V3GeC in Cmcm
functional: r2SCAN
cell volume per atom: 11.9 Å3/atom

rhombohedral NaMgVO4 in No. 148
functional: r2SCAN
cell volume per atom: 13.7 Å3/atom

tetragonal Zr3AuO in No. 123
functional: r2SCAN
cell volume per atom: 17.3 Å3/atom

trigonal TlAcI in No. 164
functional: vdW-DF-cx
cell volume per atom: 38.9 Å3/atom